DFT results

With r2SCAN+DMFT at 600 K with no U on the anions, we obtain for Mg4Ni6Ge2AsO16 in R3m (double counting: following, bands: r2scan, kelvin: 600, wavelength: 5000) an energy gap of the paramagnetic phase in the DMFT optical-response calculation of 0.0 eV, a reflectivity at 5000 nm (DMFT) of 89 %, an absorption coefficient at a wavelength of 5000 nm from dynamical mean-field theory of 18.8 per μm, an optical spectral weight ratio SW_DMFT/SW_band (0.5 eV cutoff) of 57 %, a DMFT solar absorptance of a flat surface of 86 % and a DMFT-calculated visible light transmission (VLT) through a 10 nm metal layer of 95 %.
Calculations on Cs5Co9ZnAs10 in I-4 (double counting: fixed, bands: r2scan, kelvin: 600, wavelength: 5000) with r2SCAN+DMFT at 600 K with no U on the anions and a fixed double counting yield an energy gap of the paramagnetic phase in the DMFT optical-response calculation of 0.0 eV, a reflectivity at 5000 nm (DMFT) of 73 %, an absorption coefficient at a wavelength of 5000 nm from dynamical mean-field theory of 23.6 per μm, an optical spectral weight ratio SW_DMFT/SW_band (0.5 eV cutoff) of 99 %, a DMFT solar absorptance of a flat surface of 59 % and a DMFT-calculated visible light transmission (VLT) through a 10 nm metal layer of 55 %.
With r2SCAN+DMFT at 600 K with no U on the anions and a fixed double counting, we obtain for LiCu2Mn6Te9 in Imm2 (double counting: fixed, bands: r2scan, kelvin: 600, wavelength: 5000) an energy gap of the paramagnetic phase in the DMFT optical-response calculation of 0.0 eV, a reflectivity at 5000 nm (DMFT) of 74 %, an absorption coefficient at a wavelength of 5000 nm from dynamical mean-field theory of 16.0 per μm, an optical spectral weight ratio SW_DMFT/SW_band (0.5 eV cutoff) of 67 %, a DMFT solar absorptance of a flat surface of 66 % and a DMFT-calculated visible light transmission (VLT) through a 10 nm metal layer of 53 %.
With r2SCAN+DMFT at 600 K with no U on the anions, we obtain for ScTiN2 in P4/mmm (double counting: following, bands: r2scan, kelvin: 600, wavelength: 633) an energy gap of the paramagnetic phase in the DMFT optical-response calculation of 0.0 eV, a reflectivity at 633 nm (DMFT) of 19 %, an absorption coefficient at a wavelength of 633 nm from dynamical mean-field theory of 20.3 per μm, an optical spectral weight ratio SW_DMFT/SW_band (0.5 eV cutoff) of 92 %, a solar absorptivity of the planar metal surface from dynamical mean-field theory of 47 % and a DMFT-calculated visible light transmission (VLT) through a 10 nm layer of 73 %.
Calculations on YTi3O6 in Ia-3 (j: 0.1, double counting: following, bands: r2scan, kelvin: 600, wavelength: 633) with r2SCAN+DMFT at 600 K with J = 0.1 eV and no U on the anions (remark: as a metal, which may be false) yield an energy gap of the paramagnetic phase in the DMFT optical-response calculation of 0.0 eV, a reflectivity at 633 nm (DMFT) of 9 %, an absorption coefficient at a wavelength of 633 nm from dynamical mean-field theory of 10.4 per μm, an optical spectral weight ratio SW_DMFT/SW_band (0.5 eV cutoff) of 43 %, a solar absorptivity of the planar metal surface from dynamical mean-field theory of 82 % and a DMFT-calculated visible light transmission (VLT) through a 10 nm metal layer of 85 %.
With r2SCAN+DMFT at 600 K, we obtain for LaMn in Pm-3m (double counting: following, bands: r2scan, kelvin: 600, wavelength: 5000) an energy gap of the paramagnetic phase in the DMFT optical-response calculation of 0.0 eV, a reflectivity at 5000 nm (DMFT) of 85 %, an absorption coefficient at a wavelength of 5000 nm from dynamical mean-field theory of 28.3 per μm, an optical spectral weight ratio SW_DMFT/SW_band (0.5 eV cutoff) of 58 %, a solar absorptivity of the planar metal surface from dynamical mean-field theory of 41 % and a DMFT-calculated visible light transmission (VLT) through a 10 nm metal layer of 31 %.
Calculations on MgMo2O4 in Fd-3m (u: 4.2, double counting: following, bands: r2scan, kelvin: 600, wavelength: 633) with r2SCAN+DMFT at 600 K with U = 4.2 eV and no U on the anions (remark: as a metal, which may be false) yield an energy gap of the paramagnetic phase in the DMFT optical-response calculation of 0.0 eV, a reflectivity at 633 nm (DMFT) of 26 %, an absorption coefficient at a wavelength of 633 nm from dynamical mean-field theory of 21.8 per μm, an optical spectral weight ratio SW_DMFT/SW_band (0.5 eV cutoff) of 69 %, a solar absorptivity of the planar metal surface from dynamical mean-field theory of 58 % and a DMFT-calculated visible light transmission (VLT) through a 10 nm metal layer of 84 %.
Calculations on Mn2NTe in P4/nmm (double counting: fixed, bands: r2scan, kelvin: 600, wavelength: 5000) with r2SCAN+DMFT at 600 K with no U on the anions and a fixed double counting yield an energy gap of the paramagnetic phase in the DMFT optical-response calculation of 0.0 eV, a reflectivity at 5000 nm (DMFT) of 71 %, an absorption coefficient at a wavelength of 5000 nm from dynamical mean-field theory of 15.7 per μm, an optical spectral weight ratio SW_DMFT/SW_band (0.5 eV cutoff) of 67 %, a DMFT solar absorptance of a flat surface of 55 % and a DMFT-calculated visible light transmission (VLT) through a 10 nm metal layer of 41 %.
With r2SCAN+DMFT at 600 K with no U on the anions and a fixed double counting, we obtain for KCoAs in P4/nmm (double counting: fixed, bands: r2scan, kelvin: 600, wavelength: 5000) an energy gap of the paramagnetic phase in the DMFT optical-response calculation of 0.0 eV, a reflectivity at 5000 nm (DMFT) of 75 %, an absorption coefficient at a wavelength of 5000 nm from dynamical mean-field theory of 25.6 per μm, an optical spectral weight ratio SW_DMFT/SW_band (0.5 eV cutoff) of 94 %, a DMFT solar absorptance of a flat surface of 58 % and a DMFT-calculated visible light transmission (VLT) through a 10 nm metal layer of 63 %.
With r2SCAN+DMFT at 600 K with no U on the anions, we obtain for ScTi2N3 in Immm (double counting: following, bands: r2scan, kelvin: 600, wavelength: 633) an energy gap of the paramagnetic phase in the DMFT optical-response calculation of 0.0 eV, a reflectivity at 633 nm (DMFT) of 69 %, an absorption coefficient at a wavelength of 633 nm from dynamical mean-field theory of 40.7 per μm, an optical spectral weight ratio SW_DMFT/SW_band (0.5 eV cutoff) of 95 %, a solar absorptivity of the planar metal surface from dynamical mean-field theory of 35 % and a DMFT-calculated visible light transmission (VLT) through a 10 nm metal layer of 79 %.
Calculations on KCo2Ge2 in I4/mmm (double counting: fixed, bands: r2scan, kelvin: 600, wavelength: 5000) with r2SCAN+DMFT at 600 K with a fixed double counting yield an energy gap of the paramagnetic phase in the DMFT optical-response calculation of 0.0 eV, a reflectivity at 5000 nm (DMFT) of 88 %, an absorption coefficient at a wavelength of 5000 nm from dynamical mean-field theory of 24.9 per μm, an optical spectral weight ratio SW_DMFT/SW_band (0.5 eV cutoff) of 87 %, a DMFT solar absorptance of a flat surface of 52 % and a DMFT-calculated visible light transmission (VLT) through a 10 nm metal layer of 32 %.
Calculations on Y2Fe3Co in R-3m (double counting: fixed, bands: r2scan, kelvin: 600, wavelength: 5000) with r2SCAN+DMFT at 600 K with a fixed double counting yield an energy gap of the paramagnetic phase in the DMFT optical-response calculation of 0.0 eV, a reflectivity at 5000 nm (DMFT) of 83 %, an absorption coefficient at a wavelength of 5000 nm from dynamical mean-field theory of 27.3 per μm, an optical spectral weight ratio SW_DMFT/SW_band (0.5 eV cutoff) of 104 %, a DMFT solar absorptance of a flat surface of 36 % and a DMFT-calculated visible light transmission (VLT) through a 10 nm metal layer of 21 %.